Computed values

| Crystal | Symmetry | Case | Method | Result |
|---|---|---|---|---|
| FrNa2SbS4 | I-42m, tetragonal | - | r2SCAN+rVV10 | harmonic mean of the directional hole effective masses 1.386 m_0 |
| HgZnSSe | Cm, monoclinic | tellurium replacing sulfur (Te_{S}) (next to 1 Hg and 3 Zn), substituted fraction x = 1/9 | TM | computed energy gap between occupied and unoccupied states 0.033 eV |